1. monoclinic GaAl4P4As [#8]: HSEsol computed band gap 2.1 eV
2. rhombohedral Sc4Pt2AgZn(11-20) slab [#166], film 9.3 angstroms in thickness: AM05 computed band gap 0.0 eV
3. monoclinic Hf2TiSe4Te2 [#8]: MS-B86bl computed band gap 0.0 eV
4. hexagonal VRu3(10-10) slab [#194], film 9.3 angstroms in thickness: HISS computed band gap 0.0 eV
5. rhombohedral CoCu2Al4(11-20) slab [#166], film 6.9 angstroms in thickness: PBEsol computed band gap 0.0 eV
6. monoclinic Sn2PbCd2S5 [#12]: LC-ωPBE computed band gap 4.8 eV
7. rhombohedral Pd2Se3(0001) slab [#167], film 8.2 angstroms in thickness: LDA computed band gap 0.0 eV
8. orthorhombic MgZnCd2O4 [#47]: HSE06 (remark: doubtful) computed band gap 1.4 eV